Simulation summary

AlCl(ads) on Rh(100), A = 1.16 nm² by optB88-vdW//rev-vdW-DF2 (remark: not checked against measurements; the surface itself rearranges) => E_ads per adsorbate at 12.9 nm⁻² (average, negative = bound) -2.95 eV